Computed values

1. SrNiO3 (Pm-3m), Zn incorporated on the Ni sublattice (ZnNi), 1 out of 8: DFT-r2SCAN (remark: doubtful) near-Fermi-level density of states (DOS, window half-width ≈ 0.4 eV) 0.695 states/eV per atom, spin polarisation near the Fermi level -52.05 %, net μ_spin per cell 2.001 μB, max. atomic spin moment ms 0.773 μB
2. TaW2MoSe8 (Cm): HSE06+D3(BJ) near-Fermi-level density of states (DOS, window half-width ≈ 0.4 eV) 0.188 states/eV per atom
3. Ba2BiSb3 (C2/m): DFT-r2SCAN near-Fermi-level density of states (DOS, window half-width ≈ 0.4 eV) 0.414 states/eV per atom, GH 4.73 GPa, VRH-averaged elastic modulus E 13.61 GPa, Poisson's ratio (Hill) 0.437, aggregate compressional wave velocity VP 2.485 km s⁻¹, S-wave velocity of the polycrystalline material 0.829 km s⁻¹
4. Al4NPAs2 (Pmm2), neutral As-on-Al antisite (AsAl) (next to 1 N), 32 atoms/cell: DFT-HSE06 near-Fermi-level density of states (DOS, window half-width ≈ 0.4 eV) 0.006 states/eV per atom
5. Sr5Al6 (P-6m2), Hf incorporated on the Sr sublattice (HfSr) (14-fold site), 1 out of 20: DFT-r2SCAN near-Fermi-level density of states (DOS, window half-width ≈ 0.4 eV) 0.513 states/eV per atom
6. Zr6RuBi2 (P31m), Hf incorporated on the Zr sublattice (HfZr) (14-fold site), 1 out of 18: DFT-r2SCAN near-Fermi-level density of states (DOS, window half-width ≈ 0.4 eV) 0.845 states/eV per atom
7. Ti2NbCo6Al3 (Pmm2), Ta incorporated on the Ti sublattice (TaTi) (next to 4 Al and 8 Co), 1 out of 8: DFT-r2SCAN near-Fermi-level density of states (DOS, window half-width ≈ 0.4 eV) 0.713 states/eV per atom
8. Mg3AgIn12 (P4/mmm), neutral N interstitial, 32-atom cell: DFT-PBEsol near-Fermi-level density of states (DOS, window half-width ≈ 0.4 eV) 0.405 states/eV per atom